Calculated properties

| Formula | Symmetry | Case | Method | Remark | Formation enthalpy [eV] |
|---|---|---|---|---|---|
| SnPtS₂Se₂ | - | neutral selenium vacancy (V_{Se}) (next to 1 Pt and 2 Sn) in a sheet, 36-atom host supercell, chemical potentials taken from the elemental phases | DFT-HSE06 | - | 1.16 |
| Ta₂V₃Co | R-3m, no. 166 | neutral nitrogen interstitial defect (Nᵢ), 24-atom host supercell, chemical potentials taken from the elemental phases | DFT-PBEsol | - | -0.90 |
| ScPd₂Ni | P4/mmm, no. 123 | neutral palladium-on-scandium antisite (Pd_{Sc}), 32-atom host supercell, chemical potentials taken from the elemental phases | DFT-r2SCAN | doubtful: it includes the strain energy of another functional's geometry | 3.12 |
| Nb₃WVC₅ | R3m, no. 160 | neutral niobium-on-vanadium antisite (Nb_{V}), 40-atom host supercell, chemical potentials taken from the elemental phases | DFT-r2SCAN | doubtful | -0.53 |